Calculations on amorphous Ge15S50Se35 with r2SCAN (remark: a learned potential made the glass) yield a static dielectric constant of 6.17. Calculations on a-SiB₃C₁₆ (mass density 2.049 g cm⁻³) with r²SCAN+rVV10 (remark: a learned potential made the glass) yield a Young's modulus of 209 GPa, a mean coordination of 3.21, a mean bond length of 1.536 Å, a formation energy of 0.513 eV/atom and a pressure of -2.0 GPa. Calculations on amorphous Co71B29 with r2SCAN (remark: a learned potential made the glass) yield a density of 8.129 g/cm³, a mean coordination of 11.9, a mean bond length of 2.353 Å and a formation energy of -0.00385 eV/atom. With r²SCAN with HSE06's shift, we obtain for a-S-Si-Ag (24 at.% Si and 20 at.% Ag, balance S) (remark: a learned potential made the glass; this method failed a lab check: Tauc gap, between like materials) a calculated Tauc gap of 2.83 eV.